Computed values

compound  system  method  remark  result
tetragonal rutile tin dioxide  La atom occupying a Sn lattice site, charge state -1, free-carrier scattering neglected, directionally averaged  PBEsol (partly with r²SCAN force constants) + T-matrix and Boltzmann transport  the same calculation in r2SCAN missed its lab check on dopants that give free carriers; the defect's scattering is probably a little low  lattice thermal conductivity at 300 K (1e17 defects/cm³) 38.3 W/(m K); lattice thermal conductivity at 300 K (1e18 defects/cm³) 38.1 W/(m K); lattice thermal conductivity at 300 K (1e19 defects/cm³) 36.0 W/(m K); lattice thermal conductivity at 300 K (1e20 defects/cm³) 25.7 W/(m K); lattice thermal conductivity at 300 K (1e21 defects/cm³) 10.3 W/(m K)
RuF5* dissociation to RuF4* + F* on C2H5/Ru(0001) with 4.9 C2H5 species/nm²  simulation cell of 1.02 nm² in the surface plane  rev-vdW-DF2  this method missed its lab check on clean surfaces' barriers; the layer rearranges into a higher form than its reference, and a lower one may exist; the layer has a lower arrangement that the search missed; the search may have missed a lower arrangement of the layer; further bonds break past the saddle  activation barrier from the adsorbed reactant 0.25 eV